Calculated properties

When InSbTe<sub>3</sub> in R3m is calculated with r2SCAN + spin-orbit coupling (remark: The undoped crystal's own electrons and holes change the coefficient by 10 μV/K or more up to 10¹⁹ per cm³ at 300 K, up to 10²⁰ at 600 K and up to 10²⁰ at 900 K, and the second set's often at heavier doping and lower temperature too. Those values, of which some even have their sign reversed, hang on the overlap, and on giving electrons and holes the same relaxation time. r2SCAN can close a real gap. HSE06 gives these bands a gap of 0.12 eV), the ratio of electrical conductivity to relaxation time at 300 K without doping is 2.7 ×10¹⁸ per Ω m s, the ratio of electrical conductivity to relaxation time at 600 K without doping is 6.5 ×10¹⁸ per Ω m s and the ratio of electrical conductivity to relaxation time at 900 K without doping is 12 ×10¹⁸ per Ω m s.
When CaV<sub>2</sub>O<sub>4</sub> in P2<sub>1</sub>/c is calculated with r2SCAN+U, the average frequency weighted by the Ca partial VDOS is 240 cm^-1, the average frequency weighted by the V partial VDOS is 293 cm^-1 and the average frequency weighted by the O partial VDOS is 442 cm^-1.
We ran r²SCAN on FeB-type titanium monosilicide in Pnma and found that its ρ<sub>a</sub>(300 K) is 21 micro-ohm cm, its ρ<sub>b</sub>(300 K) is 20 micro-ohm cm and its ρ<sub>c</sub>(300 K) is 21 micro-ohm cm. When it is measured, the resistivity is 63 μΩ cm (298 K).
When electrons in La2AgP2O in C2/m is calculated with HSE06 + spin-orbit coupling, the thermoelectric power at 600 K and a carrier density of 1e+18 cm⁻³ is -481 uV/K, the thermoelectric power at 600 K and a carrier density of 1e+19 cm⁻³ is -354 uV/K, the thermoelectric power at 600 K and a carrier density of 1e+20 cm⁻³ is -170 uV/K and the thermoelectric power at 600 K and a carrier density of 1e+21 cm⁻³ is -46 uV/K.
We ran r²SCAN on Sr<sub>3</sub>Ga<sub>3</sub>Ge<sub>2</sub>TaO<sub>14</sub> in P321 and found that its shortest Ge–O distance is 1.71 angstrom, its shortest Ga–O distance is 1.83 angstrom, its shortest Ta–O distance is 1.99 angstrom and its shortest Sr–O distance is 2.51 angstrom.
We ran r2SCAN + spin-orbit coupling on p-type transport in Tl<sub>2</sub>PbZrS<sub>4</sub> in C2/c (remark: The undoped crystal's own electrons and holes change the coefficient by 10 μV/K or more up to 10¹⁸ per cm³ at 900 K, and the second set's often at heavier doping and lower temperature too. Those values hang on the gap, and on giving electrons and holes the same relaxation time. r2SCAN usually makes a gap too narrow. HSE06 gives these bands a gap of 1.19 eV) and found that its peak relaxation-time-normalized power factor at 300 K with S at least 100 μV K⁻¹ in absolute value is 2.8 ×10¹⁰ W/(m K² s), its peak relaxation-time-normalized power factor at 600 K with S at least 100 μV K⁻¹ in absolute value is 8.9 ×10¹⁰ W/(m K² s) and its peak relaxation-time-normalized power factor at 900 K with S at least 100 μV K⁻¹ in absolute value is 22 ×10¹⁰ W/(m K² s).
We ran r2SCAN+rVV10 on Bi2Te3 in R3m (at 600 K) and found that its κ<sub>ph</sub> ∥ a is 1.1 W/(m K), its lattice thermal conductivity along [010] is 1.1 W/(m K) and its LTC along the c-axis is 0.38 W/(m K).
We ran r2SCAN and PBEsol+U on wurtzite-stannite Cu<sub>2</sub>MnSiS<sub>4</sub> and found that its high-frequency dielectric constant is 7.40, its ε<sub>0</sub> − ε<sub>∞</sub> is 1.98, its refraction index is 2.72, its n<sub>max</sub> − n<sub>min</sub> is 0.099, its electronic zero-frequency reflectivity R(0) is 0.214 and its electronic part of the polarisability (α<sub>el</sub>) is 23.9 Å³ per formula unit.
We ran HSE on Ba<sub>2</sub>PtO<sub>3</sub> in Immm and found that its high-frequency dielectric constant is 4.77, its refraction index is 2.18, its n<sub>max</sub> − n<sub>min</sub> is 0.128, its electronic zero-frequency reflectivity R(0) is 0.138 and its electronic part of the polarisability (α<sub>el</sub>) is 14.1 Å³ per formula unit.
When Eu<sub>2</sub>BrClF<sub>2</sub> in P4mm is calculated with r²SCAN, the √⟨u_c²⟩ of F at 298 K is 0.113 angstrom and the r.m.s. amplitude of thermal vibration of F transverse to the c-axis at T = 298 K is 0.104 angstrom.
When francisite-type ErCu3O2(SeO3)2Cl is calculated with r²SCAN (remark: without LO-TO splitting), the highest phonon wavenumber at q = 0 (without LO–TO splitting) is 820 cm^-1.
When electron transport in BaBi<sub>2</sub>Se<sub>4</sub> in Cmcm is calculated with r2SCAN + spin-orbit coupling (remark: The undoped crystal's own electrons and holes change the coefficient by 10 μV/K or more up to 10¹⁸ per cm³ at 600 K and up to 10¹⁹ at 900 K, and the second set's often at heavier doping and lower temperature too. Those values hang on the gap, and on giving electrons and holes the same relaxation time. r2SCAN usually makes a gap too narrow. HSE06 gives these bands a gap of 0.38 eV), the maximum PF/τ at 300 K is 2.0 ×10¹⁰ W/(m K² s), the maximum PF/τ at 600 K is 6.5 ×10¹⁰ W/(m K² s) and the maximum PF/τ at 900 K is 12 ×10¹⁰ W/(m K² s).
When cubic sodium tetraselenophosphate in I-43m is calculated with r²SCAN, the shortest P–Se distance is 2.22 angstrom and the shortest Na–Se distance is 2.98 angstrom.
We ran r2SCAN + spin-orbit coupling on YAgSi in P-62m (remark: The undoped crystal's own electrons and holes change the coefficient by 10 μV/K or more up to 10²⁰ per cm³ at 300 K, up to 10²¹ at 600 K and up to 10²¹ at 900 K, and the second set's often at heavier doping and lower temperature too. Those values, of which some even have their sign reversed, hang on the overlap, and on giving electrons and holes the same relaxation time. r2SCAN can close a real gap. HSE06 gives these bands no gap) and found that its intrinsic a-axis conductivity normalised by the relaxation time τ at 300 K is 20 ×10¹⁸ per Ω m s, its intrinsic a-axis conductivity normalised by the relaxation time τ at 600 K is 22 ×10¹⁸ per Ω m s, its intrinsic a-axis conductivity normalised by the relaxation time τ at 900 K is 26 ×10¹⁸ per Ω m s, its σ<sub>c</sub>/τ (undoped, 300 K) is 64 ×10¹⁸ per Ω m s, its σ<sub>c</sub>/τ (undoped, 600 K) is 71 ×10¹⁸ per Ω m s and its σ<sub>c</sub>/τ (undoped, 900 K) is 80 ×10¹⁸ per Ω m s.
When K<sub>3</sub>PdH<sub>3</sub> in P4<sub>2</sub>/mnm is calculated with r²SCAN (remark: has imaginary modes), the softest phonon mode frequency (negative if unstable) is -131 cm^-1 and the phonon cutoff frequency is 1789 cm^-1.
When electron transport in Zn<sub>4</sub>V<sub>2</sub>O<sub>9</sub> in P2<sub>1</sub> is calculated with HSE, the thermoelectric power at 900 K and a carrier density of 1e+18 cm⁻³ is -726 uV/K, the thermoelectric power at 900 K and a carrier density of 1e+19 cm⁻³ is -527 uV/K, the thermoelectric power at 900 K and a carrier density of 1e+20 cm⁻³ is -328 uV/K and the thermoelectric power at 900 K and a carrier density of 1e+21 cm⁻³ is -127 uV/K.